Simulation summary

When HfZr3O8 [C2/m] is calculated with PBEsol, the mean Zr–neighbor distance (6 nearest neighbors) is 2.093 Å.